Computed values

Q: What does HISS give for PdTeI (P42/mmc)?
A: The density of states within about 0.4 eV of the Fermi level is 0.222 states/eV per atom.

Task: estimate the rev-vdW-DF2 result for rhombohedral La$_8$GeTe$_4$S$_3$ (R$\bar{3}$m, rhombohedral).
Answer: density of states within about 0.4 eV of the Fermi level 0.418 states/eV per atom

Q: What does r2SCAN+SOC give for Ba$_\text{i}^{0}$ in orthorhombic GaPt$_3$Ba$_2$ (Pmm2, orthorhombic) (supercell of 24 atoms)?
A: The density of states within about 0.4 eV of the Fermi level is 0.445 states/eV per atom.

Task: estimate the HSE06 hybrid DFT result for trigonal ZrHfC (P3m1, trigonal).
Answer: density of states within about 0.4 eV of the Fermi level 0.504 states/eV per atom

Q: What does r2SCAN meta-GGA give for a neutral Al interstitial in LaAg2Al3 (P6/mmm) (36-atom cell)?
A: The density of states within about 0.4 eV of the Fermi level is 0.335 states/eV per atom.

Q: What does HSE06 hybrid DFT give for Pb$_\text{Sb}$ in rhombohedral Rh$_2$BaSb (R$\bar{3}$m, rhombohedral) (sublattice concentration 1/8)?
A: The density of states within about 0.4 eV of the Fermi level is 0.258 states/eV per atom.

Q: What does HSE06 hybrid DFT give for Zn substituting for Cu in Sc4IrCu2Al (R-3m) (1 in 8)?
A: The density of states within about 0.4 eV of the Fermi level is 0.474 states/eV per atom.

Task: estimate the DFT (PBEsol) result for Hf$_\text{Ti}$ in hexagonal NiTiSc (P$\bar{6}$2m, hexagonal) (sublattice concentration 1/9).
Answer: density of states within about 0.4 eV of the Fermi level 0.911 states/eV per atom